Compound	Space group	Case	observed	Method	Remark	Result
Mg4HgS5	R-3m, no. 166	-	-	PET-MAD-S 1.6 (machine-learned potential)	-	formation energy -1.4 eV/atom
TiW8	I4/mmm, no. 139	-	-	EAM (force field)	-	bulk modulus 275 GPa
TlPtBiO6	P312, no. 149	-	-	DFT-HSE06	doubtful	calculated band gap 0.7 eV
CaMnCl5	C2/c, no. 15	-	-	DFT-PBEsol	-	formation energy -1.6 eV/atom
Fe5B2Si	I4/mcm	+0.8% uniaxial strain along [100]	unstrained Fe5B2Si (Cr5B3 type, I4/mcm): a = 5.54, c = 10.32 Å	DFT-r2SCAN	-	lattice constant c 10.24 Å; density 6.893 g/cm³; mean distance to the nearest neighbour 2.105 Å; shortest distance from B to its first shell of neighbours 1.847 Å; longest distance from B to its first shell of neighbours 2.237 Å; mean transverse strain -0.245 %
KLi3S2	R-3m	-	-	DFT-HSE06	-	calculated smallest direct gap 4.477 eV
Ge3InO	Cmcm, no. 63	-	-	DFT-r2SCAN	-	formation energy 0.0 eV/atom
Ag4Zn2SiGeSe4Te4	C2, no. 5	-	-	DFT-HSE06	-	calculated band gap 1.4 eV